DFT results

r2SCAN+rVV10 run on Li₂RbSbI₆ in No. 148 finished: VBM-referenced center of mass of the occupied I 5p partial DOS = -1.49 eV
r2SCAN run on SnMnAc₂S₆ in No. 14 finished: VBM-referenced center of mass of the occupied Sn 5s partial DOS = -8.30 eV, electron occupation of the 5p subshell per tin atom = 1.9, electron occupation of the 3p subshell per sulfur atom = 4.7, VBM-referenced center of mass of the occupied S 3p partial DOS = -2.52 eV
r2SCAN run on breathing pyrochlore Cr₄InCuS₈ finished: VBM-referenced center of mass of the occupied Cr 3d partial DOS = -2.31 eV, electron occupation of the 3p subshell per sulfur atom = 4.7, VBM-referenced center of mass of the occupied S 3p partial DOS = -3.35 eV
r2SCAN+rVV10 run on USeI in Pmmn finished: VBM-referenced center of mass of the occupied I 5p partial DOS = -3.36 eV
r2SCAN+rVV10 run on Pb₂Tl₂KBr₇ in No. 44 finished: VBM-referenced center of mass of the occupied Pb 6s partial DOS = -6.84 eV, electron occupation of the 6p subshell per lead atom = 1.4, electron occupation of the 4p subshell per bromine atom = 5.4, VBM-referenced center of mass of the occupied Br 4p partial DOS = -1.93 eV
r2SCAN+rVV10 run on Cs3Sb2I9 in P-3m1 finished: VBM-referenced center of mass of the occupied I 5p partial DOS = -1.76 eV
r2SCAN run on Ag₂GeS₃ in No. 9 finished: VBM-referenced center of mass of the occupied S 3p partial DOS = -3.29 eV
r2SCAN+rVV10 run on YKCs₂Cl₆ in No. 14 finished: VBM-referenced center of mass of the occupied Cl 3p partial DOS = -0.77 eV
r2SCAN+rVV10 run on Tl₃NaRb₄Br₈ in No. 166 finished: VBM-referenced center of mass of the occupied Br 4p partial DOS = -1.32 eV
r2SCAN+rVV10 run on ZnNdCsTe₃ in No. 63 finished: VBM-referenced center of mass of the occupied Te 5s partial DOS = -10.45 eV, electron occupation of the 5p subshell per tellurium atom = 4.8, VBM-referenced center of mass of the occupied Te 5p partial DOS = -1.76 eV
r2SCAN+rVV10 run on InRbFr₂I₆ in No. 225 finished: VBM-referenced center of mass of the occupied I 5p partial DOS = -1.01 eV
r2SCAN+rVV10 run on GaCsS₃ in No. 14 finished: VBM-referenced center of mass of the occupied S 3p partial DOS = -2.48 eV
r2SCAN+rVV10 run on LaSrKBr₆ in No. 163 finished: VBM-referenced center of mass of the occupied Br 4p partial DOS = -0.92 eV
r2SCAN+rVV10 run on InRb₄I₅ in No. 79 finished: VBM-referenced center of mass of the occupied I 5p partial DOS = -1.65 eV
r2SCAN+rVV10 run on SnPtSe₄ in No. 10 finished: VBM-referenced center of mass of the occupied Se 4p partial DOS = -3.13 eV
r2SCAN+U run on PuLi₂Cs₃Br₉ in No. 164 finished: VBM-referenced center of mass of the occupied Br 4p partial DOS = -1.45 eV
r2SCAN+rVV10 run on NaCs₂SbBr₆ in No. 225 finished: VBM-referenced center of mass of the occupied Br 4p partial DOS = -1.85 eV
r2SCAN+rVV10 run on ThMgBa₂Se₅ in No. 36 finished: VBM-referenced center of mass of the occupied Se 4p partial DOS = -1.44 eV
r2SCAN run on SnZn₂S₄ in No. 121 finished: VBM-referenced center of mass of the occupied S 3p partial DOS = -2.26 eV
r2SCAN+rVV10 run on AgPbBiBr6 in P-31c finished: VBM-referenced center of mass of the occupied Bi 6s partial DOS = -10.06 eV, electron occupation of the 6p subshell per bismuth atom = 2.0, electron occupation of the 4p subshell per bromine atom = 5.4, VBM-referenced center of mass of the occupied Br 4p partial DOS = -2.22 eV
r2SCAN+rVV10 run on YPmTl₂Se₄ in No. 10 finished: VBM-referenced center of mass of the occupied Se 4p partial DOS = -2.62 eV
r2SCAN run on Ag5BiSe4 in C2/m finished: VBM-referenced center of mass of the occupied Se 4p partial DOS = -3.07 eV
r2SCAN+rVV10 run on BiNa₂CsCl₆ in No. 146 finished: VBM-referenced center of mass of the occupied Cl 3p partial DOS = -1.30 eV
r2SCAN+rVV10 run on BaAgPuS3 in Cmcm finished: VBM-referenced center of mass of the occupied Pu 5f partial DOS = -0.88 eV, electron occupation of the 3p subshell per sulfur atom = 4.9, VBM-referenced center of mass of the occupied S 3p partial DOS = -3.27 eV